Simulation summary

polar orthorhombic (Pca21) HfO2 with Se on 1.56% of the anion sites, stress-free, Hf32O63Se cell, single domain, axis 1 the long one and 3 along the polarization as counted from fluorite by DFT-r2SCAN (remark: not checked against measurements) → piezoelectric stress constant e33 -1.35 C/m2, piezoelectric stress constant e31 -1.86 C/m2, piezoelectric stress constant e32 -1.52 C/m2, piezoelectric stress constant e15 -0.31 C/m2, piezoelectric stress constant e24 0.67 C/m2
orthorhombic dinickel silicide (Ni2Si) (space group Pnma), Cd impurity, rich limits set by the pure elements or spontaneous vacancies, ignoring other compounds by RPBE on r2SCAN geometries (remark: not checked against measurements; the whole cell distorts, so it may depend on the cell's size; this route is in doubt) → activation energy for interstitial diffusion at equilibrium under Ni-rich conditions, referenced to the most stable site 5.58 eV, activation energy for interstitial diffusion at equilibrium under Si-rich conditions, referenced to the most stable site 4.32 eV
beta-Si3N4 (space group P63/m), vacancy of Si next to interstitial H, net spin 0 μB at charge -1 and 1 μB at charge -2, in a metastable form at charge -1 by HISS (remark: one charge is never the lowest (negative U); such values missed their lab check) → vertical transition energy for radiative electron capture, initial charge state -1 3.41 eV, optical ionization energy (vertical) for electron detrapping from charge -2 5.44 eV, vertical PL energy, valence band hole captured by the defect at q = -2 1.18 eV, vertical valence-band-to-defect transition energy, initial charge -1 3.22 eV
gaseous MoCl2(NH2), name: amidodichloromolybdenum by binary-encounter-Bethe (BEB) theory on G0W0 levels//ωB97X-D3(BJ) (remark: not checked against measurements) → Maxwell-averaged electron ionisation rate coefficient ⟨σv⟩ at Te = 2 eV 5e-16 m³/s, Maxwell-averaged electron ionisation rate coefficient ⟨σv⟩ at Te = 3 eV 3.9e-15 m³/s, Maxwell-averaged electron ionisation rate coefficient ⟨σv⟩ at Te = 5 eV 2.4e-14 m³/s, Maxwell-averaged electron ionisation rate coefficient ⟨σv⟩ at Te = 10 eV 1.2e-13 m³/s
hydroxylated α-cristobalite SiO2(101) with 4.9 single silanols per nm², reaction O-Mn(iPr-amd)* + H2S → O-Mn(SH)* + HiPr-amd (co-reactant's ligand exchange; following O-H* + Mn(iPr-amd)2 → O-Mn(iPr-amd)* + HiPr-amd; the grafted Mn is bonded to one O and one OH of the surface; iPr-amd = N,N'-diisopropylacetamidinato), 1.63 nm² cell by transition-state theory on HSE06-D3(BJ)//r2SCAN+rVV10 (remark: r2SCAN+rVV10 missed its lab check on barriers; a barrierless path may exist; a lower path may exist; the products lie above the transition state) → log₁₀ of the first-order rate constant for reaction from the adsorbed state, in s⁻¹, at 300 °C 10.6, log₁₀ of the first-order rate constant for reaction from the adsorbed state, in s⁻¹, at 400 °C 10.9
reactant complex of the gas-phase ligand exchange AlH(C2H5)2 + AlH3 → AlH2(C2H5) + AlH2(C2H5), singlet by ωB97M-V//ωB97X-D3(BJ) (remark: not checked against measurements) → ΔH_298 with respect to the isolated reactants -142.8 kJ mol⁻¹
reaction Al(iPr-amd)Cl2* → AlCl2* + iPr-amd* on Al/Cu-terminated η2-CuAl(001) (axes b < c < a), iPr-amd: N,N'-diisopropylacetamidinate by RPBE//rev-vdW-DF2 (remark: the reactant is unbound in this method, so this means little) → activation barrier relative to the adsorbed reactant 0.30 eV
Ge dangling-bond defect of the Ge_2O≡Ge type near the interface of Al2O3 on Ge(001), 0.3 Å into the Ge from interface 2, the lower (001) face of Ge against Al2O3, total charge 0, reaction: Ge• + HF → Ge-F + H by LC-ωPBE (remark: one path at one site in one model; not checked against measurements) → asymptotic reaction energy (separated reactants to separated products) 1.43 eV
hexagonal rhenium (Re) (space group P63/mmc), freestanding nanowire (growth direction [0001], diameter 0.65 nm), 10 atoms per repeat, 300 K, current along the wire by PBEsol + non-self-consistent spin-orbit coupling on rescaled r2SCAN geometries (remark: not checked against measurements) → ballistic conductance at E − EF = -0.2 eV 4.37 G₀, ballistic conductance at E − EF = -0.1 eV 5.74 G₀, ballistic conductance at E − EF = +0.1 eV 6.10 G₀, ballistic conductance at E − EF = +0.2 eV 5.93 G₀
diffusion of subsurface C toward the stepped Rh(211) surface, 1.4 C atoms/nm², from its most stable site up to 2.15 Å deep to that on the surface by rev-vdW-DF2 + harmonic transition-state theory (remark: this method missed its lab check) → log10 k (k in s⁻¹) at 200 °C 3.9, log10 k (k in s⁻¹) at 300 °C 5.5, log10 k (k in s⁻¹) at 400 °C 6.6
orthorhombic disilicon dinitride oxide (Si2N2O) (space group Cmc21), B(Si)–P(Si) complex, charge +1, spin 1/2, about C1 symmetry, nucleus: O with 1 B at 1.43 Å and 1 Si at 1.62 Å, 2.47 Å from the atom with the most spin by DD-PBE0 on HSE06 geometries (remark: not fully relaxed) → ¹⁷O isotropic hyperfine coupling constant -10.8 MHz, ¹⁷O anisotropic HFCC A_aniso (A∥ = A_iso + 2A_aniso) -8.22 MHz, nuclear quadrupole coupling constant of ¹⁷O -6.85 MHz, integrated spin magnetization in the atom's Voronoi volume 0.044 electrons
monoclinic hafnium oxide (space group P21/c), In(Hf)–S(O) complex, charge +1, on the O site with 3 Hf at 2.04 to 2.14 Å, atom: S with 1 O at 1.71 Å, 1 In at 2.42 Å and 4 Hf at 2.51 to 3.32 Å, part of the defect by DFT-r2SCAN → ground-state q_Bader(S) -0.09 e
gaseous Ru(MeCp)H, name: hydrido(methylcyclopentadienyl)ruthenium by G0W0@ωB97X-D3(BJ)//ωB97X-D3(BJ) (remark: not checked against measurements) → vertical ionization energy from occupied level 7 (counted from the HOMO, degenerate levels as one) 12.8 eV, vertical ionization energy from occupied level 8 (counted from the HOMO, degenerate levels as one) 13.1 eV, vertical ionization energy from occupied level 9 (counted from the HOMO, degenerate levels as one) 13.9 eV, vertical ionization energy from occupied level 10 (counted from the HOMO, degenerate levels as one) 14.3 eV, vertical ionization energy from occupied level 11 (counted from the HOMO, degenerate levels as one) 14.8 eV, vertical ionization energy from occupied level 12 (counted from the HOMO, degenerate levels as one) 14.8 eV
isolated Mg adatom on the clean (001) surface of tetragonal β-Mo2N-type W2N, unreacted with the surface by RPBE (remark: the same calculation in r2SCAN+rVV10 missed its lab check; the surface is metastable, as it has a lower form) → Eb = E_slab + E_atom − E_slab+atom 1.43 eV
reaction Ni(iPr-amd)2(g) + 1/3 Si3H8(g) → NiSi(s) + 2 CH3CH(CH3)NCHCH3(g) + 4/3 CH3CCH(g) + 2 HCN(g) + 11/3 H2(g), iPr-amd: N,N'-diisopropylacetamidinate by optB88-vdW//rev-vdW-DF2 (remark: this method missed its lab check, putting depositions too far uphill) → electronic energy of reaction 5.73 eV, ΔG_rxn (200 °C, each gas at 1 bar) -0.82 eV, ΔG_rxn (300 °C, each gas at 1 bar) -1.97 eV, ΔG_rxn (400 °C, each gas at 1 bar) -3.12 eV
first transition state encountered when aqueous F⁻ breaks the W-O bond of WO2(OH)-OWO2OH (a cluster representing WO3), 6 further explicit waters, etchant at 1 mol/L, a path on which the metal first binds the new group; at this point: W-F forms by B3LYP-D4/C-PCM → d(W–O) for the bond to the leaving group 1.868 Å, magnitude of the imaginary wavenumber 78 cm-1, length of the forming W–F bond 3.088 Å, entering group–reaction centre–leaving group angle 79 °